{"formula": "RhInGa2", "sg": "Cmcm", "xc": "r2SCAN", "maximum ρλ over the transport axes [×10⁻¹⁶ Ω m²]": 25.7}
{"formula": "Ca5AgSn4", "sg": "P4/mmm", "xc": "r2SCAN", "maximum ρλ over the transport axes [×10⁻¹⁶ Ω m²]": 77.3}
{"formula": "BaSn2", "sg": "I4_1/amd", "xc": "r2SCAN", "maximum ρλ over the transport axes [×10⁻¹⁶ Ω m²]": 44.2}
{"formula": "Ti6Ge2Si", "sg": "P-62m", "xc": "r2SCAN", "maximum ρλ over the transport axes [×10⁻¹⁶ Ω m²]": 60.7}
{"formula": "Y3C", "sg": "Immm", "xc": "r2SCAN+rVV10", "maximum ρλ over the transport axes [×10⁻¹⁶ Ω m²]": 64.7}
{"formula": "Ag3Au2Ge", "sg": "Imma", "xc": "r2SCAN", "maximum ρλ over the transport axes [×10⁻¹⁶ Ω m²]": 20.6}
{"formula": "Ta3V3Rh2", "sg": "R32", "xc": "r2SCAN", "maximum ρλ over the transport axes [×10⁻¹⁶ Ω m²]": 16.4}
{"formula": "Ti2NbGe2", "sg": "P4/mbm", "xc": "r2SCAN", "maximum ρλ over the transport axes [×10⁻¹⁶ Ω m²]": 20.9}